First-principles data

* F* on clean NiAl(110), coverage 1.08 per nm²: RPBE (remark: the same calculation in r2SCAN+rVV10 missed its lab check) adsorption energy (negative if bound) -4.48 eV, adsorption energy (against half a free F2 molecule) -3.49 eV
* gaseous Zn(Me-amd), name: (N,N'-dimethylacetamidinato)zinc: ωB97X-D3(BJ) zero-point energy 3.571 eV
* amorphous In-Ga-Zn oxide (In:Ga:Zn = 2:1:3), Ga atom (bonded to 5 O; to 4 O without the defect; 3.16 Å from the defect) at an O vacancy holding one H (charge -1; as H on metal; the missing O was bonded to 1 In and 2 Zn; nearest metals Zn at 1.9 Å, Zn at 2.2 Å, In at 2.4 Å, In at 2.8 Å and Zn at 3.1 Å): r2SCAN (remark: not checked against measurements; a learned potential made the glass; it may ionize in a larger cell; metals trap two of the electrons, and in HSE06 such forms are almost never as stable as charge +1; without the cell's charged background, about 0.2 eV higher per unit of positive charge; with the core hole its sign may differ) initial-state Ga 1s binding-energy shift (relative to its element's mean in the defect-free film) -0.29 eV, initial-state Ga 1s binding-energy shift (relative to the same atom without the defect) -0.11 eV
* gaseous PH2(SiH3), name: (silyl)phosphine: ωB97M-V//ωB97X-D3(BJ) change in the cation's energy on relaxing from the neutral's geometry -0.85 eV